Computed values

PET-OMat-S (machine-learned potential) gives Ru3 Ta1 (Pm$\bar{3}$m) (+1% [110] uniaxial strain) a volume per atom of 15 Å³ per atom.
HSE06@PBE predicts that Sn4S7Se (P3m1) (+2.4% biaxial strain in the (0001) plane, other dimensions held) has a theoretical band gap E$_g$ of 1.6 eV.